HSE12 gives the (001) surface of RhPtPd4 [C2/m] (film 8.4 angstroms in thickness) (remark: doubtful: it includes the strain energy of another functional's geometry) a surface energy σ of 1.6 J/m2.
PBEsol predicts that Zr2In [C2/m] (remark: without LO-TO splitting) has a highest phonon wavenumber at q = 0 (without LO–TO splitting) of 200 cm^-1.
r2SCAN predicts that silicon-site antimony (Sb_Si) in zirconium silicate [I4_1/amd] (1 of 6 replaced) has a unit cell dimension a of 6.665 Å, a lattice parameter c of 6.166 Å, a mean dopant–neighbour distance over the 4 closest atoms of 1.919 Å and a volumetric strain based on volume per atom of 4.242 %.
r2SCAN+rVV10 predicts that the (11-20) surface of lead metastannate [R-3] (film 8.2 angstroms in thickness) has a surface energy σ of 0.9 J/m2.
EAM (force field) predicts that the (101) surface of Pt2Ag3 [I4/mmm] (8.3 Å film) has a surface energy σ of 1.7 J/m2.
SevenNet-l3i5 (machine-learned potential) predicts that La4InGa3O12 [P-1] has a volume per atom of 13 Å³/atom.
v2-sregTM gives W3Ag [Pm-3m] a near-Fermi-level density of states (DOS, window half-width ≈ 0.4 eV) of 0.579 states/eV per atom.
PBEsol gives the (100) surface of HfNb2CN2 [I4mm] (film 9.4 angstroms in thickness) a work function φ of 3.6 eV.
r2SCAN gives La4BiAs2Te [P-1] an E_f of -1.7 eV per atom.
r2SCAN predicts that the (100) surface of LaTaGe [P4/nmm] (film 8.1 angstroms in thickness) has a work function φ of 3.2 eV.
HSE06 gives the (11-20) surface of YScAl2N4 [R3m] (film 7.8 angstroms in thickness) an E_vac − E_CBM of 1.9 eV.
r2SCAN predicts that a neutral vacancy on the rhodium sublattice (V_Rh) in Rh3Sn7 [Im-3m] (40-atom simulation cell) has a near-Fermi-level density of states (DOS, window half-width ≈ 0.4 eV) of 0.405 states/eV per atom.
HSE06 predicts that germanium-site carbon (C_Ge) (site 1 of 11) in Ge11Si5 [P1] (1 of 44 replaced) (remark: doubtful: the cell isn't fully relaxed) has a substitutional energy of 2.1 eV.
PET-OMat-S (machine-learned potential) predicts that the (11-20) surface of PtNi3Cu2Al4 [P3m1] (film 8.0 angstroms in thickness) has a surface energy σ of 1.4 J/m2.
HSE06 predicts that silicon-site tin (Sn_Si) (site 4 of 4) in WSi4C5 [R3m] (1 of 16 replaced) (remark: doubtful: the cells may differ in a second way, such as a distortion that only some of them made, so their differences needn't come from the stated change) has a substitutional energy of 2.9 eV.
r2SCAN gives the (100) surface of barium metaniobate [Pbam] (film 6.1 angstroms in thickness) an E_vac − E_CBM of 3.1 eV.
r2SCAN predicts that the (100) surface of ScZrSe [P4/nmm] (film 11.3 angstroms in thickness) has a near-Fermi-level density of states (DOS, window half-width ≈ 0.2 eV) of 0.750 states/eV per atom.
r2SCAN gives Pb4SSe2Te [P4/mmm] a harmonic mean of the directional hole effective masses of 0.142 m₀.
PBEsol gives MnCu3Al6 [P3m1] a magnetic moment per atom of 0.1 μ_B/atom.
HSE06 gives the (101) surface of TlAlPo2 [I4/mcm] (film 8.1 angstroms in thickness) an E_vac − E_CBM of 3.4 eV.
r2SCAN gives silver-site lead (Pb_Ag) in AgTl2AsSe4 [P1] (1 of 4 replaced) a calculated largest Eg near the Fermi energy of 0.844 eV and a calculated E_LUMO − E_HOMO of 0.000 eV.
BEEF-vdW predicts that LaMnTiGe2 [I-4m2] (remark: doubtful) has a magnetic moment per atom of 0.3 μ_B/atom.
PBEsol gives cobalt-site rhodium (Rh_Co) (next to 5 Hf and 2 Zr) in Hf3ZrCo2 [Pmc2_1] (1 of 8 replaced) a substitutional energy of -0.7 eV.
PBEsol gives CdC2N2S2 [C2/c] a bulk modulus of 12 GPa.